DFT results

Ru(cyclo[C(CHCH3)CHCHCHCH])(dmpd) adsorbed on Ru(10-11), dmpd: 2,4-dimethylpentadienyl
functional: rev-vdW-DF2
remark: close to its periodic image, so may depend on the cell's size; some starts fell apart, so it may be short-lived
shortest bond from adsorbate Ru to surface Ru: 2.49 Å
shortest bond from adsorbate C to surface Ru: 2.17 Å
longest Ru-C bond length within the adsorbate: 2.16 Å
longest C-C bond length within the adsorbate: 1.54 Å